Calculated properties

CsAsBr4 [Cmmm] was studied in DFT-LDA, where its V/N equals 37.7 Å^3/atom.
Sn3GeO8 [Pmmm] was studied in PET-OMat-S (machine-learned potential), where its V/N equals 11.9 Å^3/atom.